Calculated properties

Task: estimate the r²SCAN ΔSCF on r²SCAN+rVV10 geometries result for a Cl atom (bonded to Si; one of 4 alike) of intact adsorbed SiCl4 on β-Si3N4(10-10) with 4.5 NH2 and 4.5 NH per nm² (coverage 0.76 per nm²) (remark: not checked against measurements).
Answer: ΔBE(Cl 2p3/2) vs. Cl bonded to Si in SiCl4(g) -4.27 eV, Cl 2p3/2 binding-energy shift excluding final-state relaxation, relative to Cl bound to Si in gaseous SiCl4 -3.13 eV and Cl 2p3/2 core-level shift minus its initial-state part, relative to Cl bonded to Si in gas-phase SiCl4 -1.14 eV

Q: What does PBEsol ΔSCF on r²SCAN+rVV10 geometries give for a Cl atom (bonded to Si of the surface) of reacted Si2Cl6 (split into Cl5Si2 (on Ge) and Cl (on Si)) on pristine Si0.5Ge0.5(100) with buckled dimers in a p(2×2) arrangement (surface coverage 0.82 nm⁻²) (remark: not checked against measurements; one random arrangement of the alloy; other products may be lower)?
A: The ΔBE(Cl 2p3/2) vs. Cl bonded to Si in Si2Cl6(g) is -2.58 eV.

Task: estimate the r²SCAN ΔSCF on r²SCAN+rVV10 geometries result for a Cl atom (in Cl3Si; bonded to Si; one of 3 alike) of the adsorbed product of the step O-H* + SiCl4 → O-SiCl3* + HCl on hydroxylated wurtzite ZnO(10-10) with 3.0 on-top OH, 3.0 μ-OH and 3.0 H2O per square nanometre (surface coverage 0.75 nm⁻²) (remark: not checked against measurements; the product may have lower forms).
Answer: ΔBE(Cl 2p3/2) vs. Cl bonded to Si in SiCl4(g) -1.89 eV, Cl 2p3/2 binding-energy shift excluding final-state relaxation, relative to Cl bound to Si in gaseous SiCl4 -0.80 eV and Cl 2p3/2 core-level shift minus its initial-state part, relative to Cl bonded to Si in gas-phase SiCl4 -1.09 eV

Q: What does RPBE ΔSCF on r²SCAN+rVV10 geometries give for a Cl atom (in Cl3Ti; bonded to Ti, and to Pd of the surface; one of 3 alike) of the adsorbed product of the step TiCl4 → TiCl3* + Cl* on clean Pd(111) (surface coverage 0.95 nm⁻²) (remark: not checked against measurements; the product may have lower forms)?
A: The Cl 2p3/2 binding energy shift relative to Cl bonded to Ti in gas-phase TiCl4 (work function of the adsorbate-free surface added) is -2.67 eV.